Q: What does r2SCAN+rVV10 give for the band of the N-C stretch of CH3 bonded to N (mixed with the N-C stretch of CH2 bonded to C and N; skeletal bend at Hf bonded to three N and O; the highest in wavenumber of 3 such; one mode per cell) at the reacting site after the step O-H* + Hf(NEtMe)4 → O-Hf(NEtMe)3* + HNEtMe on amorphous SiO2 with a surface OH density of 4.1 nm⁻² (computational cell 1.5 nm² in area) (remark: not checked against measurements; one small patch, and a learned potential made the glass; the product may have lower forms)?
A: The infrared band strength per cell for out-of-plane polarisation is 24 km/mol.

Task: estimate the PBEsol result for the band of the symmetric stretch of H bonded to two Si (one mode per cell) at the reacting site after the step Si2H5* → SiH* + SiH4(g) (at two bonded surface atoms (Si-Si2H5 and Si-H)) on (110)-oriented silicon with hydrogen surface termination outside the reaction site (computational cell 1.3 nm² in area) (remark: not checked against measurements; the product may have lower forms).
Answer: infrared band strength per cell for out-of-plane polarisation 0.5 km/mol

Task: estimate the rev-vdW-DF2 result for the band of the antisymmetric N-H stretch of weakly hydrogen-bonded NH2 bonded to Al (6 modes per cell) on AlN(0001) with NH2 and NH3 coadsorbed in a 3:1 ratio and occupying all top-layer Al sites (computational cell 1.0 nm² in area) (remark: not checked against measurements; the slab has an unscreened polarization field).
Answer: infrared band strength per cell for out-of-plane polarisation 0.9 km/mol

Task: estimate the PBEsol result for the band of the antisymmetric deformation of CH3 bonded to C (mixed with the antisymmetric deformation of CH3 bonded to N; scissor of CH2 bonded to C and N; 10 modes per cell) at the reacting site after the step Hf(NEtMe)4 → Hf(NEtMe)3* + NEtMe* on bare (0001) facet of β-phase Si3N4 (computational cell 1.5 nm² in area) (remark: not checked against measurements; the product may have lower forms).
Answer: infrared band strength per cell for out-of-plane polarisation 33 km/mol

Task: estimate the r2SCAN+rVV10 result for the band of the bend of OH bonded to two Hf (mixed with the skeletal bend at OH bonded to two Hf; symmetric Hf-O stretch of OH bonded to two Hf; the 5th highest in wavenumber of 5 such; 2 modes per cell) at the reacting site after the step O-H* + HfCl4 → O-HfCl3* + HCl on hydroxylated m-HfO2(-111) with 2.3 terminal and 2.3 bridging OH groups per nm² (computational cell 1.3 nm² in area) (remark: not checked against measurements; the product may have lower forms; less sure, as it couples to atoms that were held).
Answer: infrared band strength per cell for out-of-plane polarisation 23 km/mol

Q: What does PBEsol give for the band of the bend of OH bonded to two Al (the 3rd highest in wavenumber of 4 such; 2 modes per cell) at the reacting site after the step O-H* + Hf(MeCp)2Me(OMe) → O-Hf(MeCp)2(OMe)* + CH4 on hydroxylated α-Al2O3(0001) slab bearing 15.3 bridging OH per square nanometer of surface (computational cell 1.4 nm² in area) (remark: not checked against measurements; the product may have lower forms; less sure, as it couples to atoms that were held)?
A: The infrared band strength per cell for out-of-plane polarisation is 53 km/mol.